Cu replacing Al at the (211) twin in θ CuAl₂, interface area per antisite atom A = 0.74 nm² by RPBE (remark: not checked against measurements) → Rice-Wang Δ(2γ_int) per antisite atom, negative if embrittling, with the antisite atom at its most stable site on either fracture surface -0.09 eV
W substituting for Si at the coincidence interface of tetragonal WSi2(110) with N-terminated TiN(111), one antisite atom per 0.71 nm², matched at 4:9 surface cells, rotated by 0.2°, TiN strained by 1.2% and 0.4% by RPBE (remark: the same calculation in r2SCAN missed its lab check; an idealized interface, with no sites tried inside the TiN) → negative of the Rice–Wang embrittling potency for an antisite atom on the TiN fracture surface 0.85 eV
Mo substituting for Si at the coincidence interface of tetragonal MoSi2(110) with Si-terminated 3C-SiC(111), one antisite atom per 0.71 nm², matched at 4:9 surface cells, rotated by 0.1°, SiC strained by -2% and -2.3% by RPBE (remark: the same calculation in r2SCAN missed its lab check; an idealized interface, with no sites tried inside the SiC; includes a transfer of charge that parted faces wouldn't have) → negative of the Rice–Wang embrittling potency for an antisite atom on the SiC fracture surface 2.00 eV
Si substituting for Co at the coincidence interface of Si-terminated CoSi2(111) with Ru(0001), one antisite atom in 0.86 nm², cells matched 7:13 at the surfaces, in-plane twist 5.2°, Ru strains 2% and 2% by DFT-PBEsol (remark: the same calculation in r2SCAN missed its lab check; an idealized interface, with no sites tried inside the Ru; the conductor would break within itself first) → negative of the Rice–Wang embrittling potency for an antisite atom on the CoSi₂ fracture surface -0.25 eV
Mo-site Si at the commensurate tetragonal MoSi₂(110)/TiN(111) heterointerface, Ti-terminated on the TiN side, antisite areal density 1/0.71 nm⁻², 4:9 coincidence-site supercell, twisted by 0.1°, with 0.9% and 0.6% strain on TiN by DFT-PBEsol (remark: the same calculation in r2SCAN missed its lab check; an idealized interface, with no sites tried inside the TiN; the conductor would break within itself first) → negative of the Rice–Wang embrittling potency for an antisite atom on the TiN fracture surface -0.37 eV
Si substituting for Co at the coincidence interface of B20 CoSi(001) with Ti(0001), one antisite atom in 1.15 nm², cells matched 6:15 at the surfaces, in-plane twist 0°, Ti strains 3.4% and -0.5% by RPBE (remark: the same calculation in r2SCAN missed its lab check; an idealized interface, with no sites tried inside the Ti; the partner has distorted; a lower, rearranged form isn't counted; the interface was relaxed in a higher electronic state; the conductor would break within itself first) → Rice-Wang change in the work of separation per antisite atom, antisite on the Ti fracture surface (negative if embrittling) -0.73 eV
Ru replacing Al at the coincidence heterointerface of RuAl(110) and the Ta-terminated (0001) face of WC-prototype TaN, antisite areal density 1/1.51 nm⁻², 6:10 coincidence-site supercell, twisted by 24.7°, with 1.6% and -0.5% strain on TaN by DFT-PBEsol (remark: the same calculation in r2SCAN missed its lab check; an idealized interface, with no sites tried inside the TaN; the conductor would break within itself first) → negative of the Rice–Wang embrittling potency for an antisite atom on the TaN fracture surface 2.08 eV
Al substituting for Sc at the coincidence interface of Al3Sc(111) with two sheets of graphene, one antisite atom per 0.87 nm², matched at 3:16 surface cells, rotated by 30°, graphene strained by 1.8% and 1.8% by RPBE+D4 (remark: the same calculation in r2SCAN missed its lab check; an idealized interface, with no sites tried inside the graphene) → negative of the Rice–Wang embrittling potency for an antisite atom on the Al₃Sc fracture surface 0.04 eV